Computed values

Task: estimate the r²SCAN result for GaO12Rb2Te3 (R-3m).
Answer: formation energy from the elements -1.34 eV atom⁻¹

Task: estimate the r²SCAN+rVV10 result for Ag5BiTe6 (C2/m).
Answer: formation energy from the elements -0.06 eV atom⁻¹

Q: What does r²SCAN give for B2CErNi2 (I4/mmm)?
A: The formation energy from the elements is -0.58 eV atom⁻¹.

Q: What does r²SCAN+rVV10 give for Se6TaTi2 (C2/m)?
A: The formation energy from the elements is -1.17 eV atom⁻¹.

Q: What does r²SCAN+rVV10 give for Tl4ZnCl6 (Cc)?
A: The formation energy from the elements is -1.26 eV atom⁻¹.

Q: What does r²SCAN+rVV10 give for Br8CsPuSn2 (P-1)?
A: The formation energy from the elements is -1.35 eV atom⁻¹.

Task: estimate the r²SCAN result for BaLaNbO6Zn (P1).
Answer: formation energy from the elements -3.00 eV atom⁻¹

Task: estimate the r²SCAN result for Ba5Si3F (I4/mcm).
Answer: formation energy from the elements -1.08 eV atom⁻¹

Task: estimate the r²SCAN+U result for K2CuF4 (potassium tetrafluorocuprate(II)) (I4/mmm).
Answer: formation energy from the elements -2.57 eV atom⁻¹

Task: estimate the r²SCAN+rVV10 result for AsCaCl3Sr2 (P4/mmm).
Answer: formation energy from the elements -2.36 eV atom⁻¹

Task: estimate the r²SCAN+rVV10 result for O2PbRb2 (P-1).
Answer: formation energy from the elements -1.41 eV atom⁻¹

Task: estimate the r²SCAN result for Mg2ZrAg3 (P4/mmm).
Answer: formation energy from the elements -0.14 eV atom⁻¹

Q: What does r²SCAN+rVV10 give for Ba7SeTe5 (Cmcm)?
A: The formation energy from the elements is -1.90 eV atom⁻¹.

Q: What does r²SCAN give for CuIrRhZr (Pmmm)?
A: The formation energy from the elements is -0.62 eV atom⁻¹.

Task: estimate the r²SCAN+rVV10 result for CdCl6InRb (P312).
Answer: formation energy from the elements -1.66 eV atom⁻¹

Q: What does r²SCAN give for Sc8MgHf2 (C2/m)?
A: The formation energy from the elements is 0.06 eV atom⁻¹.

Task: estimate the r²SCAN result for As3KO12Sn2 (R-3c).
Answer: formation energy from the elements -1.61 eV atom⁻¹

Task: estimate the r²SCAN+rVV10 result for K2NiSe2 (Immm).
Answer: formation energy from the elements -0.97 eV atom⁻¹

Q: What does r²SCAN+rVV10 give for Cs2Pd2NpTe4 (C2/m)?
A: The formation energy from the elements is -0.95 eV atom⁻¹.

Q: What does r²SCAN give for Co2NbSi2V (Pm)?
A: The formation energy from the elements is -0.56 eV atom⁻¹.

Q: What does r²SCAN+rVV10 give for Au2PdTe4 (Imma)?
A: The formation energy from the elements is -0.09 eV atom⁻¹.

Q: What does r²SCAN give for MgPd12Ti3 (P4/mmm)?
A: The formation energy from the elements is -0.63 eV atom⁻¹.

Task: estimate the r²SCAN result for AgPt2Se4 (Fd-3m).
Answer: formation energy from the elements -0.33 eV atom⁻¹

Task: estimate the r²SCAN+rVV10 result for K3HBr2 (P-3m1).
Answer: formation energy from the elements -1.40 eV atom⁻¹

Task: estimate the r²SCAN+rVV10 result for F4O5Tc2 (P2_1/c).
Answer: formation energy from the elements -1.78 eV atom⁻¹

Q: What does r²SCAN give for Ba2CuO6Po (Fm-3m)?
A: The formation energy from the elements is -1.81 eV atom⁻¹.

Task: estimate the r²SCAN result for GaPt2Rh (Fmmm).
Answer: formation energy from the elements -0.44 eV atom⁻¹

Task: estimate the r²SCAN result for ThCuSi (P-6m2).
Answer: formation energy from the elements -0.68 eV atom⁻¹

Task: estimate the r²SCAN result for CaGa8 (I4/mmm).
Answer: formation energy from the elements -0.06 eV atom⁻¹

Task: estimate the r²SCAN result for Mg5Si3Sr2 (P4mm).
Answer: formation energy from the elements -0.32 eV atom⁻¹

Task: estimate the r²SCAN result for Fe2NNiPt (P4/mmm).
Answer: formation energy from the elements -0.22 eV atom⁻¹

Task: estimate the r²SCAN+U result for Cr5O24P6Zn2 (P-1).
Answer: formation energy from the elements -2.40 eV atom⁻¹